Zr$_{2}$Ti$_{4}$GeAs$_{2}$ (Amm2, no. 38), under biaxial strain of +2% in the (001) plane by DFT-r2SCAN (remark: doubtful: the average over energy may be far from the value at the Fermi level itself, and can even change the other way) -> average DOS within approximately ±0.2 eV of the Fermi level 0.400 states/eV per atom
La$_{2}$Au$_{6}$Zn (P-3m1, no. 164) by DFT-r2SCAN -> average DOS within approximately ±0.2 eV of the Fermi level 0.390 states/eV per atom